Pb3Sn3SSe5 (P3m1, no. 156), neutral Pb vacancy (V_Pb) (site 2 of 3), simulation box of 36 atoms
functional: r²SCAN
mean outward shift of the defect site's first shell of neighbours: 0.092 Å

Pb6S4SeTe (Cm, no. 8), neutral S vacancy (V_S) (site 2 of 4), simulation box of 36 atoms
functional: r2SCAN+rVV10
mean outward shift of the defect site's first shell of neighbours: -0.130 Å
largest shift of a host atom: 0.410 Å